First-principles data

| crystal | symmetry | case | functional | remark | result |
|---|---|---|---|---|---|
| Ruddlesden-Popper Ba2ZrO4 | - | cesium dopant on a barium site (Cs_Ba), 1 of 10 replaced | DFT-r2SCAN | doubtful | M_tot per cell 1 Bohr magnetons |
| ordered Ga0.8Al0.2P0.6As0.4 | #8 | neutral aluminum-on-arsenic antisite defect (Al_As) (next to 2 Al and 2 Ga), 30 atoms per supercell | DFT-PBEsol | doubtful | M_tot per cell 0.297 Bohr magnetons; maximum atom-resolved spin moment 0.040 Bohr magnetons |
| Ag3CuF8 | #166 | neutral copper-on-silver antisite defect (Cu_Ag), 24 atoms per supercell | r2SCAN+rVV10 | - | M_tot per cell 0.000 Bohr magnetons; maximum atom-resolved spin moment 1.090 Bohr magnetons |
| ordered Mg0.5Zn1.5SnO4 | #44 | neutral missing zinc atom (V_Zn) (6-fold site), 28 atoms per supercell | DFT-HSE06 | doubtful | M_tot per cell 2 Bohr magnetons |
| InCuHfSe3 | #63 | lead dopant on an indium site (Pb_In), 1 of 6 replaced | r2SCAN+rVV10 | doubtful: the moment doesn't fit the electron count, so bands are partly filled on this k-mesh | M_tot per cell 0.878 Bohr magnetons; maximum atom-resolved spin moment 0.077 Bohr magnetons |
| ZnTa2O6 | P42/mnm | C substituting for O (site 1 of 2), 4.17% C | DFT-r2SCAN | - | M_tot per cell 2 Bohr magnetons |
| CuGeO3 | - | neutral missing copper atom (V_Cu) in a sheet, 30 atoms per supercell | GAM | not the ground state | M_tot per cell 3 Bohr magnetons; maximum atom-resolved spin moment 0.503 Bohr magnetons |
| Ba3In2WO9 | #164 | neutral indium-on-barium antisite defect (In_Ba) (site 2 of 2), 45 atoms per supercell | DFT-r2SCAN | - | M_tot per cell 1 Bohr magnetons |